fully passivated Ge(100)-2×1 with one OH on each dimer atom along one side of the row and one H on each along the other, band of the Ge-O stretch of OH bonded to Ge (4 modes per cell) at the reacting site before the step O-H* + HfCl4 → O-HfCl3* + HCl, simulation cell of 1.3 nm²; DFT-PBEsol (remark: not checked against measurements); IR intensity per cell with the field normal to the surface: 93 km/mol
interstitial O in the Ti(0001) subsurface, O: 1.9 at./nm², strongest-binding site ≤ 2.15 Å deep; BEEF-vdW on rescaled rev-vdW-DF2 geometries (remark: the same calculation in rev-vdW-DF2 missed its lab check on pure metals; magnetic, but relaxed without spin); O incorporation energy referenced to gaseous H2O minus H2 (negative means exothermic): -2.56 eV; energy relative to adsorbed O: 1.00 eV
cyclo[CCHCH(O)CHCH]* + O* → cyclo[CCCHCH(O)CH]* + OH* on Rh(100); rev-vdW-DF2 (remark: this method missed its lab check); barrier height from the separately adsorbed reactants: 1.16 eV
monoclinic HfO2 (P21/c), C on O's site next to Si on Hf's site, on the O site with 4 Hf neighbours at a mean 2.20 Å, net spin 0 μB at charge 0 and 1 μB at charge -1; DFT-r2SCAN (remark: it has rearranged away from the named sites; one charge is never the lowest (negative U); a lower electronic state was found; from an extrapolated curve; such values missed their lab check); relaxation energy in charge state -1, from the equilibrium geometry of charge state 0: 2.71 eV
amorphous oxide of In and Zn in the atomic ratio 1:1, Zn atom (bonded to 4 O at 1.95 to 2.09 Å), quenched structure 6, no defects; HSE06 on r²SCAN geometries (remark: such values missed their lab check; a learned potential made the glass; the sign means little, as η is near 1); ⁶⁷Zn quadrupolar coupling constant C_Q: 22.4 MHz
cubic yttrium sesquioxide (Ia-3), N_O–Ca_Y, charge -1, spin 1/2, on the Y site with 6 O at a mean 2.28 Å, about C1 symmetry, nucleus: Ca with 5 O at 2.29 to 2.41 Å and 1 N at 2.51 Å, part of the defect, 2.51 Å from the atom with the most spin; r²SCAN on HSE06 geometries (remark: the isotropic part lacks core polarization); isotropic ⁴³Ca hyperfine coupling a: -11.0 MHz; anisotropic ⁴³Ca hyperfine constant b (A∥ = a + 2b): -3.41 MHz
amorphous oxide of In and Ga in the atomic ratio 2:1, Ga atom (bonded to 5 O; 2.43 Å from the defect) at interstitial H (charge +1; as a hydroxyl; nearest metals Ga at 2.4 Å, Ga at 2.4 Å, Ga at 2.4 Å, In at 2.8 Å and In at 2.9 Å); LAK on r²SCAN geometries (remark: such values missed their lab check; a learned potential made the glass); gallium-71 quadrupolar coupling C_Q: 31.1 MHz
zircon-type hafnium(IV) silicate, Y_Hf–B_Si, global-minimum configuration found for each charge state; DFT-HSE06 (remark: the pair may not be bound; not checked against measurements); (2-/-) charge transition level above the VBM: 1.61 eV; dε(-1/-2)/dP, referenced to the VBM: 3 meV/GPa; pressure coefficient of EC − ε(-1/-2): 22 meV/GPa
hydroxylated hexagonal La2O3(0001) at a coverage of 10.0 OH per nm², band of the bend of OH bonded to three La (mixed with the antisymmetric La-O stretch of O bonded to Hf and three La; skeletal bend at La bonded to eight O; the 4th highest in wavenumber of 4 such; one mode per cell) at the reacting site before the step O-H* + O-HfCl3* → (O)2HfCl2* + HCl (earlier: HfCl4 binds at O-H and loses Cl as HCl), simulation cell of 1.2 nm²; r²SCAN+rVV10 (remark: not checked against measurements; one of several forms of this termination; less sure, as it couples to atoms that were held); IR intensity per cell with the field normal to the surface: 0.1 km/mol
subsurface interstitial P under the Pt(111) surface, 2.1 P atoms/nm², most stable site up to 2.15 Å deep; RPBE on rescaled rev-vdW-DF2 geometries (remark: the same calculation in rev-vdW-DF2 missed its lab check on pure metals); ΔE_abs for PH3(g) → P(abs) + 3/2 H2(g) (negative if exothermic): -1.10 eV; energy relative to adsorbed P: 0.86 eV
O_i point defect near the interface of a-HfO2 on a-InGa3Zn2O8, 3.4 Å into amorphous HfO2 from interface 2, bonded to 2 Hf + 1 O at charge +2 and to 3 Hf at charge -2, EF at the VBM of amorphous InGa3Zn2O8, relative to O2 molecules; DFT-HSE06 (remark: one site in one model; the defect moves or rebonds away from this site; its depth differs with its charge; not checked against measurements); E^f (q = -1): 2.81 eV; E^f (q = -2): 4.05 eV
amorphous oxide with a metal composition of In:Ga:Zn = 3:1:2, In atom (bonded to 5 O; 2.51 Å from the defect) at interstitial H (charge +1; as a hydroxyl; nearest metals Zn at 2.4 Å, In at 2.5 Å, Zn at 2.7 Å, In at 2.8 Å and Ga at 2.8 Å); LAK on r²SCAN geometries (remark: such values missed their lab check, which had only other elements; a learned potential made the glass); ¹¹⁵In C_Q: -184 MHz
Ta(110) whose terrace holds 3.3 Cl atoms per nm², etch step *TaOCl + *Cl → TaOCl2(g) (the Ta is an adatom, and takes Cl from the terrace), cell area 1.23 nm²; RPBE//r²SCAN+rVV10 (remark: not checked against measurements; a higher saddle may lie on the way; the open-shell product is less sure); overall activation energy with desorption included, taken as the largest climb from any state to a later one: 3.43 eV
zeta-diniobium pentoxide, point defect Pt_i; DFT-HSE06 (remark: a lower state may be missing; spin-orbit coupling matters here, and is left out; less sure for a partly filled d or f shell; a charge may not be stable; the host's gap is unsure; this method missed its lab check); (4+/5+) charge transition level above the VBM: 0.46 eV; (4+/5+) charge transition level below the CBM: 3.62 eV
β-Si3N4(0001) with 6.0 NH2 and 6.0 NH per nm², reaction Si-N-H* + AlCl3 → Si-N-AlCl2* + HCl (next cycle's ligand exchange; following N-H* + SiCl4 → N-SiCl3* + HCl and then N-SiCl3* + NH3 → N-SiCl2(NH2)* + HCl and then N-SiCl2(NH2)* + NH3 → N-SiCl(NH2)2* + HCl and then N-SiCl(NH2)2* + NH3 → N-Si(NH2)3* + HCl; the grafted Si is bonded to one NH of the surface), 1.50 nm² cell; rev-vdW-DF2//r²SCAN+rVV10 (remark: not checked against measurements); reactant adsorption energy (negative if bound): -2.31 eV; ΔE_rxn (separated reactants → separated products): -1.21 eV; ΔE (separated reactants → adsorbed products, before desorption): -1.58 eV; E_des of the gas-phase product: 0.37 eV
near-interface S–H complex (S on the Si site) in Si3N4/Si(001), 3.3 Å from interface 1 on the Si side; DFT-HSE06 (remark: one site in one model); total spin moment in charge state +2: 1 μB; Hirshfeld spin moment of the Si atom carrying the most spin, charge state +2: 0.38 μB